With ωB97M-V//ωB97X-D3(BJ), we obtain for gaseous Rh(Me-amd)2 (name: bis(N,N'-dimethylacetamidinato)rhodium) a Rh 4d character of the vertically ionized orbital of 78 %, a Rh 5s character of the vertically ionized orbital of 16 %, a N 2p character of the vertically ionized orbital of 4 % and a r_rms of the orbital vacated on vertical ionisation of 1.2 Å.

Calculations on gaseous RhH(CO)4 (name: tetracarbonylhydridorhodium) with ωB97M-V//ωB97X-D3(BJ) yield a Rh 4d character of the vertically ionized orbital of 56 %, a C 2p character of the vertically ionized orbital of 16 %, a C 2s character of the vertically ionized orbital of 12 %, an O 2p character of the vertically ionized orbital of 12 %, a vacated-MO fraction outside the free atoms' occupied AO shells (vertical ionization) of 4 % and a r_rms of the orbital vacated on vertical ionisation of 1.6 Å.